First-principles data

HSE06 hybrid DFT gives C_O-H complex near the a-Al2O3/a-InGa3Zn2O8 interface (at a depth of 1.0 Å in amorphous InGa3Zn2O8 from interface 1) (remark: one site in one model; its depth differs with its charge) a total spin magnetisation in charge state +5 of 0.00 Bohr magnetons.
HSE06 hybrid DFT gives C substituting for Si close to the interface between Al2O3 and 4H-SiC(0001) (3.4 Å into 4H-SiC from interface 1 (Si face, (0001), 4H-SiC/Al2O3), site bonded to 4 C) (remark: one site in one model) a total spin magnetisation in charge state +1 of 1 Bohr magnetons, a d(C–C), shortest bond of the C atom, q = +1 of 1.518 angstrom, an IAO charge on the carbon atom (q = +1) of 0.19 e and a maximum on-site spin moment from Hirshfeld partitioning, on C, charge state +1 of 0.52 Bohr magnetons.
HSE06 hybrid DFT predicts that a regular Si atom (as a self-trapping site) near the interface of Si4O5N2 on Si(001) (a-Si4O5N2 side, 1.8 Å from interface 1, site with 4 N nearest neighbors) (remark: one site in one model) has a total spin magnetisation in charge state 0 of 0.00 Bohr magnetons.
HSE06 hybrid DFT gives an O vacancy with added H near the interface of amorphous SiO2 on β-Ga2O3(-201) (1.0 Å into the β-Ga2O3 from interface 1) (remark: one site in one model; the passivant doesn't stay bonded at the defect; its depth differs with its charge) a total spin magnetisation in charge state +3 of 0.00 Bohr magnetons, a shortest bond distance from the H atom, to a neighbouring O, charge state +3 of 0.983 angstrom and an IAO charge on the hydrogen atom (q = +3) of 0.37 e.
HSE06 hybrid DFT predicts that an O vacancy with added N near the interface of monoclinic HfO2(001) on amorphous SiO2 (0.5 Å from interface 2 in m-HfO2) (remark: one site in one model) has a total spin magnetisation in charge state 0 of 1 Bohr magnetons, a shortest bond distance from the N atom, to a neighbouring Si, charge state 0 of 1.763 angstrom, an IAO charge on the nitrogen atom (q = 0) of -0.74 e and a maximum on-site spin moment from Hirshfeld partitioning, on N, charge state 0 of 0.74 Bohr magnetons.
HSE06 hybrid DFT predicts that a vacant Si site near the boundary between Si3N4 and a Si(111) substrate (d = 3.7 Å into Si from interface 1, 4 bonded Si neighbours) (remark: one site in one model; the defect moves or rebonds away from this site) has a total spin magnetisation in charge state -2 of 0.00 Bohr magnetons and a R_min(Si-Si) across the vacancy (charge -2) of 3.40 angstrom.
HSE06 hybrid DFT predicts that H interstitial near the amorphous HfO2/amorphous Al2O3 interface (5.8 Å inside a-HfO2 from interface 1, coordinated by 1 O (q = +1) or 3 Hf (q = -1)) (remark: one site in one model; the H stays a proton, with its electrons on the stack's own atoms) has a total spin magnetisation in charge state 0 of 1 Bohr magnetons, a shortest bond distance from the H atom, to a neighbouring O, charge state 0 of 1.012 angstrom, an IAO charge on the hydrogen atom (q = 0) of 0.35 e and a maximum on-site spin moment from Hirshfeld partitioning, on Hf, charge state 0 of 0.40 Bohr magnetons.
HSE06 hybrid DFT predicts that a Si dangling bond (backed by three C) with N in place of the Si near the interface of SiO2 on the polar faces of 4H-SiC (model 2) (depth 0.8 Å in the 4H-SiC, SiO2 on Si-face (0001), interface 1) (remark: one site in one model) has a total spin magnetisation in charge state -2 of 0.00 Bohr magnetons, a shortest bond distance from the N atom, to a neighbouring C, charge state -2 of 1.523 angstrom and an IAO charge on the nitrogen atom (q = -2) of -0.62 e.
HSE06+D3(BJ) gives interstitial hydrogen near the interface of hexagonal BN on single-layer WSe2 (3.3 Å into the h-BN from interface 2, bonded to 1 N at charge +1, bonded to 2 B at charge -1) (remark: one site in one model) a total spin magnetisation in charge state +1 of 0.00 Bohr magnetons, a shortest bond distance from the H atom, to a neighbouring N, charge state +1 of 1.036 angstrom and an IAO charge on the hydrogen atom (q = +1) of 0.36 e.
HSE06 hybrid DFT predicts that O interstitial near the amorphous HfO2/amorphous In2O3 interface (located 2.9 Å inside the amorphous In2O3 layer from interface 2, coordinated by 1 Hf + 2 In at charge +1 and by 4 In at charge -2) (remark: one site in one model; the defect moves or rebonds away from this site) has a total spin magnetisation in charge state 0 of 0.00 Bohr magnetons, a shortest bond distance from the O atom, to a neighbouring In, charge state 0 of 2.071 angstrom and an IAO charge on the oxygen atom (q = 0) of -0.80 e.
HSE06 hybrid DFT gives W on Se's site in free-standing monolayer 2H-MoSe2 (remark: such sites, shapes and spins missed their lab check) a total spin magnetization for charge state +2 of 0.0 Bohr magnetons, a nearest-neighbor W–Mo distance in charge state +2 of 2.45 angstrom, a Bader charge of W for the defect in charge state +2 of 0.54 e, a total spin magnetization for charge state +1 of 1 Bohr magnetons, a nearest-neighbor W–Mo distance in charge state +1 of 2.50 angstrom and a Bader charge of W for the defect in charge state +1 of 0.53 e.
HSE06 hybrid DFT predicts that F on Sb's site in free-standing monolayer antimonene (buckled honeycomb) (remark: the same atoms are lower as another defect; such sites, shapes and spins missed their lab check) has a total spin magnetization for charge state +1 of 1 Bohr magnetons, a nearest-neighbor F–Sb distance in charge state +1 of 1.97 angstrom, a Bader charge of F for the defect in charge state +1 of -0.78 e, a total spin magnetization for charge state 0 of 0.0 Bohr magnetons, a nearest-neighbor F–Sb distance in charge state 0 of 1.95 angstrom and a Bader charge of F for the defect in charge state 0 of -0.77 e.
HSE06 hybrid DFT predicts that a regular Si-Si bond with added N near the SiO2/Si(001) interface (model 3) (Si side of interface 1, d = 1.6 Å) (remark: one site in one model; its rebonding leaves an atom further out short of a bond) has a total spin magnetisation in charge state 0 of 1 Bohr magnetons, a shortest bond distance from the N atom, to a neighbouring Si, charge state 0 of 1.725 angstrom, an IAO charge on the nitrogen atom (q = 0) of -1.10 e and a maximum on-site spin moment from Hirshfeld partitioning, on Si, charge state 0 of 0.39 Bohr magnetons.
HSE06 hybrid DFT predicts that Zn on Al's site near the interface of amorphous Al2O3 on amorphous InGaZnO4 (1.3 Å into the amorphous Al2O3 from interface 2, at a site bonded to 4 O) (remark: one site in one model) has a total spin magnetisation in charge state 0 of 1 Bohr magnetons, a shortest bond distance from the Zn atom, to a neighbouring O, charge state 0 of 1.843 angstrom, an IAO charge on the zinc atom (q = 0) of 1.55 e and a maximum on-site spin moment from Hirshfeld partitioning, on O, charge state 0 of 0.81 Bohr magnetons.
HSE06 hybrid DFT predicts that substitutional Mg on an Hf site near the amorphous HfO2/amorphous InGaZn4O7 interface (a-HfO2 side, 0.7 Å from interface 1, site with 5 O nearest neighbors) (remark: one site in one model) has a total spin magnetisation in charge state +1 of 1 Bohr magnetons, a shortest bond distance from the Mg atom, to a neighbouring O, charge state +1 of 1.943 angstrom, an IAO charge on the magnesium atom (q = +1) of 1.62 e and a maximum on-site spin moment from Hirshfeld partitioning, on O, charge state +1 of 0.59 Bohr magnetons.
HSE06 hybrid DFT gives O interstitial near the amorphous SiO2/amorphous InGaZnO4 interface (depth 4.7 Å in a-InGaZnO4 from interface 1, q = +2: 1 Ga, 1 In and 1 O neighbours, q = -2: 2 Ga and 2 In neighbours) (remark: one site in one model; its depth differs with its charge) a total spin magnetisation in charge state +1 of 1 Bohr magnetons, a d(O–O), shortest bond of the O atom, q = +1 of 1.298 angstrom, an IAO charge on the oxygen atom (q = +1) of -0.19 e and a maximum on-site spin moment from Hirshfeld partitioning, on O, charge state +1 of 0.49 Bohr magnetons.